Calculated properties

Task: estimate the DFT-LDA result for In3GaSe4 (P3m1) (remark: doubtful: it includes the strain energy of another functional's geometry).
Answer: formation energy -0.47 eV/atom

Task: estimate the GGA-PBEsol result for InAlNSb (P4̄m2) (remark: doubtful).
Answer: formation energy -0.04 eV/atom

Q: What does PET-OMAD-S (machine-learned potential) give for Mg8S7Se (P3m1)?
A: The formation energy is -1.39 eV/atom.

Task: estimate the SevenNet-l3i5 (machine-learned potential) result for Mn3GaP (Pm-3m) (remark: not the ground state).
Answer: formation energy 0.03 eV/atom

Task: estimate the DFT-LDA result for Hg-1223 (HgBa₂Ca₂Cu₃O₈) (remark: doubtful: it includes the strain energy of another functional's geometry).
Answer: formation energy -2.01 eV/atom

Q: What does r²SCAN give for antiperovskite Ti₃InC (remark: doubtful: it includes the strain energy of another functional's geometry)?
A: The formation energy is -0.66 eV/atom.

Q: What does PBE+D3(BJ) give for Hg₆S₅Se (P3m1)?
A: The formation energy is -0.19 eV/atom.

Task: estimate the GGA-PBEsol result for FeCoSi₂ (P2₁).
Answer: formation energy -0.68 eV/atom

Task: estimate the PBE+D3(BJ) result for NbTi2ReS8 (P3m1).
Answer: formation energy -1.03 eV/atom

Q: What does optB88-vdW give for Ge₂Pb₃C₃Sn₂ (R3m) (remark: doubtful: it includes the strain energy of another functional's geometry)?
A: The formation energy is 0.95 eV/atom.

Q: What does r²SCAN give for In₂AlSb₃ (P3m1) (remark: doubtful: it includes the strain energy of another functional's geometry)?
A: The formation energy is -0.23 eV/atom.

Q: What does GGA-PBEsol give for Ta₂NbP₃ (P6̄2c)?
A: The formation energy is -0.43 eV/atom.

Q: What does GGA-PBEsol give for TiRuCoNi (F-43m)?
A: The formation energy is -0.16 eV/atom.

Task: estimate the MACE-MPA-0 (machine-learned potential) result for TaAlCo₄ (F4̄3m).
Answer: formation energy -0.25 eV/atom

Q: What does DFT-LDA give for Ni₃Cu₃In₂ (Pmm2)?
A: The formation energy is -0.07 eV/atom.

Q: What does r2SCAN+D3(BJ) give for ordered In₀.₅Ga₀.₂₅Al₀.₂₅Sb (Cm) (remark: doubtful: it includes the strain energy of another functional's geometry)?
A: The formation energy is -0.22 eV/atom.

Q: What does GGA-PBE give for NiSi (P6₃/mmc) (remark: doubtful: it includes the strain energy of another functional's geometry)?
A: The formation energy is 0.00 eV/atom.
Experiment gives NiSi (Pnma) a formation enthalpy of -20.6 kcal/mol (298 K).

Task: estimate the PET-OMAD-S (machine-learned potential) result for ordered Ga₀.₂₅Al₀.₇₅N (P4̄3m).
Answer: formation energy -1.26 eV/atom

Task: estimate the PBE+U result for FeSeO3F (P21/c).
Answer: formation energy -1.71 eV/atom

Q: What does MACE-MPA-0 (machine-learned potential) give for NiSb (F4̄3m)?
A: The formation energy is 0.18 eV/atom.
When NiSb (P63/mmc) is measured, the formation enthalpy is -20 kcal/mol (298 K).

Task: estimate the GGA-PBE result for NiAl₂ (P3̄m1).
Answer: formation energy -0.31 eV/atom

Q: What does DFT-LDA give for ScZnAlO4 (R3m)?
A: The formation energy is -3.13 eV/atom.

Q: What does DFT-LDA give for ScAg₄ (I4/m)?
A: The formation energy is -0.26 eV/atom.

Q: What does MACE-MPA-0 (machine-learned potential) give for Co₃Cu₃Sn₂ (Pmm2)?
A: The formation energy is 0.07 eV/atom.

Q: What does rev-vdW-DF2 give for Ge₂ScGaTe₅ (P3m1)?
A: The formation energy is -0.42 eV/atom.

Task: estimate the GGA-PBE result for ordered Ga₀.₅Al₀.₅Sb (Pmn2₁).
Answer: formation energy -0.17 eV/atom

Task: estimate the GGA-PBEsol result for ordered Cs₀.₅Rb₀.₅PbCl₃ (P4/mmm).
Answer: formation energy -1.53 eV/atom

Q: What does DFT-LDA give for NbPtS₂Se₂ (P2/m) (remark: doubtful: it includes the strain energy of another functional's geometry)?
A: The formation energy is -0.57 eV/atom.

Q: What does GGA-PBEsol give for ordered AlSb₀.₈As₀.₂ (I4̄)?
A: The formation energy is -0.18 eV/atom.

Q: What does GGA-PBEsol give for K₂TiTeO₆ (Amm2)?
A: The formation energy is -1.89 eV/atom.

Task: estimate the GGA-PBEsol result for ordered Mg₀.₅Cd₀.₅Te (R3m).
Answer: formation energy -0.60 eV/atom

Task: estimate the AM05 result for Li₄In₂GaBi (R3̄m).
Answer: formation energy -0.28 eV/atom